When MoCl5 adsorbed on a full inhibitor layer of 3-hexyne (bound by hexyne + H* → C6H11*; 2.8 per nm²), less one molecule per cell, on wurtzite CoO(0001) with 5.7 bridging OH per nm² (a model of cobalt's native oxide) (1.40 nm² cell) is calculated with rev-vdW-DF2//r2SCAN+rVV10 (remark: not checked against measurements; includes a rearrangement of the surface; this method nearly closes the oxide's gap), the non-dissociative adsorption energy (negative if bound) is -2.51 eV. We ran rev-vdW-DF2//r2SCAN+rVV10 on the reaction [C6H6N]* + MoO2Cl2 → Cl* + [C6H6N]MoO2Cl at a full inhibitor layer of aniline (bound by aniline + OH* → C6H6N* + H2O; 4.9 per nm²) on (0001) facet of wurtzite-type ZnO bearing 5.6 bridging hydroxyl (OH) groups per square nanometer (simulation cell cross-section 1.44 nm²) (remark: not checked against measurements; other bonds change too; the polar slab has an unscreened field) and found that its reaction energy including product desorption, relative to the separated reactants is -0.79 eV. When the reaction Si-H* + Ge2H6 → Si-GeH2(GeH3)* + H2 on Si(110):H with one Si–H bond per top-layer atom (simulation cell cross-section 1.25 nm²) is calculated with r2SCAN+rVV10 (remark: this method missed its lab check on barriers; a lower path may exist), the surface reaction barrier starting from the adsorbed state is 2.56 eV and the transition-state energy referenced to the reactants at infinite separation is 2.32 eV. When the reaction HfCp2Me2 → C12H15Hf* + H* (by C-H scission; HfCp2Me2 = bis(cyclopentadienyl)dimethylhafnium) at a full inhibitor layer of aniline (bound by aniline → C6H6N* + ½ H2; 1.9 per nm²) on pristine Ru(0001) (10 Pa gas pressure, 1.57 nm² cell) is calculated with transition-state theory on r2SCAN+rVV10 (remark: not checked against measurements; with estimated vibrations), the Arrhenius activation energy of the reaction from the adsorbed state at 250 °C is 0.07 eV, the log10(A / s⁻¹) for the reaction from the adsorbed state at 250 °C is 10.6, the log10 k_fwd (k_fwd in s⁻¹, adsorbed reactant) at 250 °C is 9.9, the log10(k_−1/s⁻¹) for the reverse step at 250 °C is 4.7 and the decadic logarithm of the reaction probability per incident molecule at 250 °C is -0.3. We ran transition-state theory on rev-vdW-DF2//r2SCAN+rVV10 on the reaction [C2H3O2]* + Ru(cymene)(chd) → [C2H3O2]Ru(cymene)* + chd (Ru(cymene)(chd) = (1,3-cyclohexadiene)(p-cymene)ruthenium) at a full inhibitor layer of acetic acid (bound by AcOH + OH* → C2H3O2* + H2O; 3.4 per nm²) on amorphous SiO₂ film surface with an areal OH density of 4.1/nm² (10 Pa gas pressure, 1.45 nm² cell) (remark: not checked against measurements; from a constrained structure, not a true saddle; one patch of a glass that a learned potential made; the products lie above the transition state; the slab has a lower form; with estimated vibrations) and found that its decadic logarithm of the reaction probability per incident molecule at 250 °C is -28.5. When the reaction Mo(PhEt)2 → C16H19Mo* + H* (by C-H scission, with the H going to the surface's N; Mo(PhEt)2 = bis(ethylbenzene)molybdenum) on bare c-TaN(100) (distorted) (10 Pa gas pressure, 1.54 nm² cell) is calculated with transition-state theory on r2SCAN+rVV10 (remark: this method missed its lab check on sticking probabilities; a higher saddle may lie on the way; a structure isn't fully relaxed; the adsorbed molecule has a nearly broken bond; the ideal slab's distortion is peculiar to this cell; the product can fall back, so it assumes a further step that takes 1 s; with estimated vibrations), the log10 of the site-normalized net reaction rate in s⁻¹ at 150 °C, with competing channels neglected is 0.7, the log10 of the site-normalized net reaction rate in s⁻¹ at 250 °C, with competing channels neglected is 0.6, the log10 of the site-normalized net reaction rate in s⁻¹ at 350 °C, with competing channels neglected is -1.3 and the log10 of the site-normalized net reaction rate in s⁻¹ at 450 °C, with competing channels neglected is -3.1. When dicarbonyl(methylcyclopentadienyl)(nitrosyl)molybdenum adsorbed on a full inhibitor layer of butanethiol (bound by BuSH → C4H9S* + ½ H2; 5.6 per nm²) on clean (100)-oriented TiN surface (10 Pa gas pressure, 1.78 nm² cell) is calculated with transition-state theory on optB88-vdW//r2SCAN+rVV10 (remark: not checked against measurements; the reference layer relaxed to a lower form; with estimated vibrations), the log₁₀ of the equilibrium fractional surface coverage of the undissociated molecule at 250 °C, reactions excluded is -9.1. We ran transition-state theory on r2SCAN+rVV10 on the reaction Ge-H* + PH2(tBu) → Ge-tBu* + PH3 (PH2(tBu) = (tert-butyl)phosphine) on Ge(100) (2×1) reconstructed surface with every dimer atom capped by one H (10 Pa gas pressure, 1.28 nm² cell) (remark: this method missed its lab check on sticking probabilities; from a constrained structure, not a true saddle; with estimated vibrations) and found that its log10(A / s⁻¹) for the reaction from the adsorbed state at 250 °C is 11.9 and its log10 k_fwd (k_fwd in s⁻¹, adsorbed reactant) at 250 °C is -7.4. We ran transition-state theory on optB88-vdW//r2SCAN+rVV10 on the reaction C7H18NSi* → CH2* + C6H16NSi* at a full inhibitor layer of (diethylamino)trimethylsilane (bound by SiMe3(NEt2) → SiC7H18N* + ½ H2; 2.0 per nm²) on pristine W(110) (simulation cell cross-section 1.48 nm²) (remark: r2SCAN+rVV10 missed its lab check on layers' densities and losses; the products may lie far above their lowest places; with estimated vibrations) and found that its log10(k_−1/s⁻¹) for the reverse step at 250 °C is 8.2. When the reaction Ge2H6 → GeH2(GeH3)* + H* on amorphous HfO₂ film surface with an areal OH density of 6.7/nm² (10 Pa gas pressure, 1.19 nm² cell) is calculated with transition-state theory on ωB97M-V//r2SCAN+rVV10 (remark: r2SCAN+rVV10 missed its lab check on sticking probabilities; one patch of a glass that a learned potential made; other bonds change too; the product can fall back, so it assumes a further step that takes 1 s; the product is barely a minimum; with estimated vibrations), the log10 of the site-normalized net reaction rate in s⁻¹ at 150 °C, with competing channels neglected is -22.0, the log10 of the site-normalized net reaction rate in s⁻¹ at 250 °C, with competing channels neglected is -20.3, the log10 of the site-normalized net reaction rate in s⁻¹ at 350 °C, with competing channels neglected is -19.1 and the log10 of the site-normalized net reaction rate in s⁻¹ at 450 °C, with competing channels neglected is -18.3. When the reaction C4H11O3Si* + H2O → Si(nBu)(OH)3 + OH* at a full inhibitor layer of butyltrihydroxysilane (bound by Si(nBu)(OH)3 + NH2* → SiC4H11O3* + NH3; 3.4 per nm²) on amorphous Si3N4 with 4.3 NH2 and 4.3 NH per nm² (1.16 nm² cell, gas at 10 Pa) is calculated with transition-state theory on r2SCAN+rVV10 (remark: this method missed its lab check on layers' densities and losses; its edge-sharing tetrahedra may be unusually reactive; one patch of a glass that a learned potential made; the slab has a lower form), the Arrhenius activation energy of the reaction from the adsorbed state at 250 °C is 1.71 eV, the log10(A / s⁻¹) for the reaction from the adsorbed state at 250 °C is 11.8, the log10 k_fwd (k_fwd in s⁻¹, adsorbed reactant) at 250 °C is -4.7, the log10(k_−1/s⁻¹) for the reverse step at 250 °C is 0.3, the EA (Arrhenius) for volatile product desorption at 250 °C is 1.17 eV and the base-10 logarithm of the Arrhenius A factor for release of the gaseous product from the surface, in s⁻¹, at 250 °C is 20.0. When HfCl4 adsorbed on a full inhibitor layer of butanethiol (bound by BuSH + OH* → C4H9S* + H2O; 3.8 per nm²), less one molecule per cell, on disordered RuO2 layer on Ru(0001), with 3.8 OH per nm² (a model of ruthenium's native oxide) (1.57 nm² cell) is calculated with transition-state theory on optB88-vdW//r2SCAN+rVV10 (remark: not checked against measurements; its electronic state is in doubt; one patch of a glass that a learned potential made; the reference layer relaxed to a lower form; with estimated vibrations), the molecular desorption activation energy from the local Arrhenius slope at 250 °C is 1.49 eV, the log10 of the rate constant for non-dissociative desorption in s⁻¹ at 150 °C is 0.9, the log10 of the rate constant for non-dissociative desorption in s⁻¹ at 250 °C is 4.4 and the log10 of the rate constant for non-dissociative desorption in s⁻¹ at 350 °C is 6.7. When the reaction Hf(NEtMe)4 → HfC9H24N3* + C3H8N* (Hf(NEtMe)4 = tetrakis(ethylmethylamido)hafnium) on clean (010) surface of orthorhombic NiSi (Pnma, b < a and b < c) (simulation cell cross-section 2.26 nm²) is calculated with RPBE//r2SCAN+rVV10 (remark: not checked against measurements; the slab has a lower form), the energy of the adsorbed products relative to the separated reactants is 0.42 eV. When Mo(CO)6 adsorbed on a full inhibitor layer of butyltrihydroxysilane (bound by Si(nBu)(OH)3 + OH* → SiC4H11O3* + H2O; 3.6 per nm²) on amorphous Al₂O₃ film surface with an areal OH density of 7.2/nm² (simulation cell cross-section 1.11 nm²) is calculated with ωB97M-V//r2SCAN+rVV10 (remark: not checked against measurements; one patch of a glass that a learned potential made; the reference layer relaxed to a lower form; the slab has a lower form), the non-dissociative adsorption energy (negative if bound) is -0.59 eV. We ran transition-state theory on HSE06-D3(BJ)//r2SCAN+rVV10 on H2 adsorbed on Cu₂O(100) bearing 5.6 bridging OH per nm², as a model of copper's native oxide, with the product of MoOCl₄ reacting at O-H* to give O-MoOCl₃* and HCl (simulation cell cross-section 1.43 nm²) (remark: not checked against measurements; its electronic state is in doubt; the precursor's own reaction is doubtful) and found that its molecular desorption activation energy from the local Arrhenius slope at 250 °C is 0.04 eV, its log10 of the rate constant for non-dissociative desorption in s⁻¹ at 150 °C is 11.9, its log10 of the rate constant for non-dissociative desorption in s⁻¹ at 250 °C is 12.0, its log10 of the rate constant for non-dissociative desorption in s⁻¹ at 350 °C is 12.0 and its log10 of the rate constant for non-dissociative desorption in s⁻¹ at 450 °C is 12.1. We ran transition-state theory on rev-vdW-DF2//r2SCAN+rVV10 on the reaction Ru(PhEt)(Et-chd) → Ru(Et-chd)* + PhEt* (Ru(PhEt)(Et-chd) = (1-ethyl-1,4-cyclohexadiene)(ethylbenzene)ruthenium) at a full inhibitor layer of aniline (bound by aniline → C6H6N* + ½ H2; 5.4 per nm²) on pristine Cu(111) (10 Pa gas pressure, 1.48 nm² cell) (remark: not checked against measurements; a by-product's leaving isn't counted; a higher saddle may lie on the way; a surface atom is drawn up, over an unknown barrier; from a constrained structure, not a true saddle; the product can fall back, so it assumes a further step that takes 1 s; with estimated vibrations) and found that its log10 of the site-normalized net reaction rate in s⁻¹ at 150 °C, with competing channels neglected is -33.1, its log10 of the site-normalized net reaction rate in s⁻¹ at 250 °C, with competing channels neglected is -29.1 and its log10 of the site-normalized net reaction rate in s⁻¹ at 350 °C, with competing channels neglected is -26.4. When the reaction Hf(NMe2)4 → C8H23HfN4* + H* (by C-H scission, on the surface's metal atoms; Hf(NMe2)4 = tetrakis(dimethylamido)hafnium) at a full inhibitor layer of aniline (bound by aniline → C6H6N* + ½ H2; 3.9 per nm²) on Mo(110), with half a layer of O in threefold hollows (2×1) (1.82 nm² cell, gas at 10 Pa) is calculated with transition-state theory on optB88-vdW//r2SCAN+rVV10 (remark: not checked against measurements; a product has no bond to the surface, and might desorb; the inhibitors move aside, over an unknown barrier; with estimated vibrations), the log10(k_−1/s⁻¹) for the reverse step at 250 °C is 8.1. We ran transition-state theory on r2SCAN+rVV10 (no better than guessing on published processes) on the initial uptake of Si3H8 with no inhibitor on Si₀.₅Ge₀.₅(100)-(2×1) surface with one H per dimer atom versus an amorphous SiO₂ surface with 4.1 OH per nm² (under 10 Pa of precursor) (remark: this method missed its lab check on sticking probabilities; first steps on ideal surfaces, not a film's selectivity; one patch of a glass that a learned potential made; the slab has a lower form; this approach missed its lab check on selectivity) and found that its decimal logarithm of the uptake-rate ratio H:SiGe to SiO₂ at 400 °C is -3.6, its decimal logarithm of the uptake-rate ratio H:SiGe to SiO₂ at 500 °C is -3.0 and its decimal logarithm of the uptake-rate ratio H:SiGe to SiO₂ at 600 °C is -2.5. We ran transition-state theory on optB88-vdW//r2SCAN+rVV10 (no better than guessing on published processes) on the initial uptake of tetrakis(tert-butoxo)hafnium with no inhibitor on uncovered Cu(111) versus amorphous Al₂O₃ with a surface density of 7.2 F per nm² (under 10 Pa of precursor) (remark: r2SCAN+rVV10 missed its lab check on sticking probabilities; first steps on ideal surfaces, not a film's selectivity; one patch of a glass that a learned potential made; the limits are for a further step that takes 1 s or no time; the slab has a lower form; this approach missed its lab check on selectivity; uptake on fluorinated Al2O3 may be too high) and found that its lower limit of log10 of the uptake rate on Cu(111) divided by that on fluorinated Al₂O₃ at 250 °C is -4.0, its lower limit of log10 of the uptake rate on Cu(111) divided by that on fluorinated Al₂O₃ at 350 °C is -6.5, its log10 uptake-rate ratio Cu(111) / fluorinated Al₂O₃, upper limit, at 250 °C is -1.0 and its log10 uptake-rate ratio Cu(111) / fluorinated Al₂O₃, upper limit, at 350 °C is -2.1. We ran r2SCAN+rVV10 on trimethoxy(propyl)silane adsorbed on pristine Co(0001) (simulation cell cross-section 1.47 nm²) and found that its change in the cell's dipole moment on adsorption (positive if its positive end points outward) is 0.94 e Å, its adsorption-induced change in work function, ΔW is -1.15 eV, its zero-point correction to the adsorption energy, ΔE_ZPE is 0.02 eV and its adsorption entropy from harmonic vibrational frequencies at 250 °C and 1 bar is -227 J/(mol K). When the reaction Si-H* + Hf(NEtMe)4 → Si-Hf(NEtMe)3* + HNEtMe (Hf(NEtMe)4 = tetrakis(ethylmethylamido)hafnium) on H/Si₀.₅Ge₀.₅(100)-(2×1) (two H per dimer, one on each atom) (10 Pa gas pressure, 1.22 nm² cell) is calculated with transition-state theory on rev-vdW-DF2//r2SCAN+rVV10 (remark: this method missed its lab check on sticking probabilities; crowded by its periodic images; one random arrangement of the alloy; with estimated vibrations), the log10 of the site-normalized net reaction rate in s⁻¹ at 150 °C, with competing channels neglected is -2.4, the log10 of the site-normalized net reaction rate in s⁻¹ at 250 °C, with competing channels neglected is -2.8, the log10 of the site-normalized net reaction rate in s⁻¹ at 350 °C, with competing channels neglected is -3.0 and the log10 of the site-normalized net reaction rate in s⁻¹ at 450 °C, with competing channels neglected is -3.2.